{"compound": "3R-copper indium oxide", "method": "PBEsol", "a [Å]": 3.310, "length of lattice vector c [Å]": 17.31, "crystallographic density D_x [g/cm3]": 6.380, "mean nearest-neighbour (NN) spacing [Å]": 1.915, "minimum interatomic distance [Å]": 1.824, "experimental value": "a = 3.292, c = 17.388 Å (delafossite)"}
{"compound": "CSi7", "space_group": "Pmm2", "system": "Al substituting for C, 1 in 4", "method": "r2SCAN", "a [Å]": 3.704, "b-axis lattice constant [Å]": 7.451, "length of lattice vector c [Å]": 5.228, "average distance from the dopant site to its 4 nearest neighbors [Å]": 2.433, "per-atom volume change ΔV/V_0 [%]": 4.304}
{"compound": "beta-TaNO", "space_group": "P21/c", "system": "Se substituting for N, 1 in 8", "method": "PBEsol", "a [Å]": 5.072, "b-axis lattice constant [Å]": 5.124, "length of lattice vector c [Å]": 5.338, "average distance from the dopant site to its 4 nearest neighbors [Å]": 2.424, "per-atom volume change ΔV/V_0 [%]": 6.616}
{"compound": "hexagonal zinc tin nitride", "space_group": "P-6m2", "method": "PBEsol", "a [Å]": 3.630, "length of lattice vector c [Å]": 4.487}
{"compound": "B3 magnesium selenide", "method": "PBE", "a [Å]": 5.992, "crystallographic density D_x [g/cm3]": 3.189, "mean nearest-neighbour (NN) spacing [Å]": 2.595, "average distance between Se and its 4 nearest neighbours [Å]": 2.595, "experimental value": "MgSe (phase not stated): density = 4.21 g/cm³"}
{"compound": "trigonal GeSi3C3Sn", "space_group": "P3m1", "method": "PBEsol", "a [Å]": 3.348, "length of lattice vector c [Å]": 11.50, "crystallographic density D_x [g/cm3]": 4.635, "mean nearest-neighbour (NN) spacing [Å]": 1.988, "minimum interatomic distance [Å]": 1.865}
{"compound": "Zn3SeTe2", "space_group": "I-4m2", "system": "As substituting for Te, 1 in 10", "method": "PBEsol", "a [Å]": 4.170, "length of lattice vector c [Å]": 17.61, "average distance from the dopant site to its 4 nearest neighbors [Å]": 2.385, "per-atom volume change ΔV/V_0 [%]": -1.753}
{"compound": "orthorhombic ditantalum pentoxide", "space_group": "Pmmn", "method": "PBEsol", "a [Å]": 3.845, "b-axis lattice constant [Å]": 13.02, "length of lattice vector c [Å]": 3.865, "crystallographic density D_x [g/cm3]": 7.585, "mean nearest-neighbour (NN) spacing [Å]": 1.935, "minimum interatomic distance [Å]": 1.903, "experimental value": "Ta2O5 (phase not stated): density = 8.2 g/cm³ (given as specific gravity)"}
{"compound": "trigonal Hf2Si3C5", "space_group": "P3m1", "method": "PBEsol", "a [Å]": 3.255, "length of lattice vector c [Å]": 13.62}
{"compound": "rhombohedral Zr4MoC5", "space_group": "R-3m", "method": "PBE", "a [Å]": 3.277, "length of lattice vector c [Å]": 40.14}
{"compound": "monoclinic hafnium titanate", "space_group": "Pc", "method": "r2SCAN", "a [Å]": 4.836, "b-axis lattice constant [Å]": 5.322, "length of lattice vector c [Å]": 4.995}
{"compound": "monoclinic HfSn2SSe5", "space_group": "Cm", "method": "PBE+D3(BJ)", "a [Å]": 13.71, "b-axis lattice constant [Å]": 3.782, "length of lattice vector c [Å]": 8.979, "crystallographic density D_x [g/cm3]": 6.214, "mean nearest-neighbour (NN) spacing [Å]": 2.646, "β (conventional cell) [degrees]": 104.6}
{"compound": "triclinic SnGe3", "space_group": "P1", "method": "r2SCAN", "a [Å]": 4.172, "b-axis lattice constant [Å]": 7.245, "length of lattice vector c [Å]": 11.10}
{"compound": "monoclinic Ru3Pt5", "space_group": "C2/m", "method": "PBEsol", "a [Å]": 9.003, "b-axis lattice constant [Å]": 2.717, "length of lattice vector c [Å]": 9.533}
{"compound": "antifluorite dipotassium monoxide", "system": "chlorine on the oxygen site (Cl_{O}), sublattice concentration 1/8", "method": "r2SCAN", "a [Å]": 6.563, "average distance from the dopant site to its 8 nearest neighbors [Å]": 3.101, "per-atom volume change ΔV/V_0 [%]": 9.271}
{"compound": "tetragonal zinc thioindate", "space_group": "I-4", "system": "tin on the indium site (Sn_{In}) (site 1 of 2), 10% Sn doping", "method": "r2SCAN", "a [Å]": 5.520, "length of lattice vector c [Å]": 11.21, "average distance from the dopant site to its 4 nearest neighbors [Å]": 2.588, "per-atom volume change ΔV/V_0 [%]": 0.956}
{"compound": "thorium nitride", "system": "slab model of the (001) surface, ca. 13 Å thick", "method": "PBEsol", "a [Å]": 3.623, "mean nearest-neighbour (NN) spacing [Å]": 2.486, "geometric thickness (center to center of the outermost atoms) [Å]": 10.14}
{"compound": "Co2B", "system": "(101) film, about 8 Å thick", "method": "PBEsol", "a [Å]": 4.915, "b-axis lattice constant [Å]": 6.460, "mean nearest-neighbour (NN) spacing [Å]": 2.046, "geometric thickness (center to center of the outermost atoms) [Å]": 6.698}
{"compound": "gold", "system": "copper on a lattice site (Cu_{Au}), sublattice concentration 1/27", "method": "PBE", "a [Å]": 4.140, "average distance from the dopant site to its 12 nearest neighbors [Å]": 2.883, "per-atom volume change ΔV/V_0 [%]": -1.041}
{"compound": "orthorhombic NbTi3C4", "space_group": "Pmmm", "system": "boron on the carbon site (B_{C}) (site 2 of 3), 12.5% B doping", "method": "PBEsol", "a [Å]": 3.082, "b-axis lattice constant [Å]": 4.355, "length of lattice vector c [Å]": 6.157, "average distance from the dopant site to its 6 nearest neighbors [Å]": 2.210, "per-atom volume change ΔV/V_0 [%]": 1.283}
{"compound": "tetragonal Hf3TiN4", "space_group": "I4/mmm", "method": "PBE", "a [Å]": 4.482, "length of lattice vector c [Å]": 8.949}
{"compound": "MoSi3C4", "space_group": "P3m1", "method": "PBE", "a [Å]": 3.109, "length of lattice vector c [Å]": 10.64, "crystallographic density D_x [g/cm3]": 4.254, "mean nearest-neighbour (NN) spacing [Å]": 1.914, "minimum interatomic distance [Å]": 1.894}
{"compound": "orthorhombic Y3Sc5N8", "space_group": "Cmm2", "method": "LDA", "a [Å]": 6.475, "b-axis lattice constant [Å]": 9.200, "length of lattice vector c [Å]": 6.497}
{"compound": "trigonal Ge3C", "space_group": "P3m1", "system": "silicon on the germanium site (Si_{Ge}) (site 6 of 6), sublattice concentration 1/24", "method": "PBEsol", "a [Å]": 3.599, "length of lattice vector c [Å]": 12.18, "average distance from the dopant site to its 4 nearest neighbors [Å]": 2.330, "per-atom volume change ΔV/V_0 [%]": -0.447}
{"compound": "monoclinic Al3PSb2", "space_group": "Cm", "system": "mercury on the aluminum site (Hg_{Al}) (next to 2 P and 2 Sb), sublattice concentration 1/15", "method": "PBEsol", "a [Å]": 7.275, "b-axis lattice constant [Å]": 12.60, "length of lattice vector c [Å]": 4.174, "average distance from the dopant site to its 4 nearest neighbors [Å]": 2.664, "per-atom volume change ΔV/V_0 [%]": 0.834}
{"compound": "Cd2HgS3", "space_group": "P3m1", "system": "Zn substituting for Hg (site 2 of 2), 1 in 6", "method": "PBEsol", "a [Å]": 4.119, "length of lattice vector c [Å]": 20.14, "average distance from the dopant site to its 4 nearest neighbors [Å]": 2.350, "per-atom volume change ΔV/V_0 [%]": -1.567}
{"compound": "α-gallium(III) fluoride", "system": "iron on the gallium site (Fe_{Ga}), sublattice concentration 1/8", "method": "PBE", "a [Å]": 5.125, "length of lattice vector c [Å]": 13.41, "average distance from the dopant site to its 6 nearest neighbors [Å]": 1.960, "per-atom volume change ΔV/V_0 [%]": 1.387}
{"compound": "triclinic Sn4S5Se3", "space_group": "P1", "method": "PBE+D3(BJ)", "a [Å]": 3.728, "b-axis lattice constant [Å]": 6.453, "length of lattice vector c [Å]": 12.38}
{"compound": "trigonal MgZnSe2", "space_group": "P3m1", "system": "bromine on the selenium site (Br_{Se}) (next to 1 Mg and 3 Zn), -0.8% (0001) epitaxial strain, dopant fraction 1/18", "method": "PBEsol", "a [Å]": 4.053, "length of lattice vector c [Å]": 6.799, "average distance from the dopant site to its 4 nearest neighbors [Å]": 2.691, "per-atom volume change ΔV/V_0 [%]": 0.698}
{"compound": "monoclinic AlB3N4", "space_group": "Pm", "system": "mercury on the aluminum site (Hg_{Al}), sublattice concentration 1/4", "method": "rev-vdW-DF2", "a [Å]": 4.521, "b-axis lattice constant [Å]": 2.603, "length of lattice vector c [Å]": 5.505, "average distance from the dopant site to its 4 nearest neighbors [Å]": 2.194, "per-atom volume change ΔV/V_0 [%]": 5.268}
{"compound": "hexagonal BaPtSb", "space_group": "P-6m2", "system": "copper on the platinum site (Cu_{Pt}), sublattice concentration 1/8", "method": "PBE", "a [Å]": 4.589, "length of lattice vector c [Å]": 4.959, "average distance from the dopant site to its 3 nearest neighbors [Å]": 2.588, "per-atom volume change ΔV/V_0 [%]": -0.200}
{"compound": "tetragonal Ti2CN", "space_group": "P4/mmm", "method": "PBEsol", "a [Å]": 3.004, "length of lattice vector c [Å]": 4.246}